Computed values

Ca-Pd-Ga compound CaPdGa₅ (No. 123) / DFT (r2SCAN) / mean Bader basin volume V_Bader of Ca: 12.6 Å³ / mean Bader basin volume V_Bader of Pd: 20.1 Å³ / mean Bader basin volume V_Bader of Ga: 19.4 Å³
Mg-Mo-Ru compound MgMoRu₂ (No. 123) / DFT (r2SCAN) / mean Bader basin volume V_Bader of Mg: 5.1 Å³ / mean Bader basin volume V_Bader of Mo: 13.2 Å³ / mean Bader basin volume V_Bader of Ru: 20.4 Å³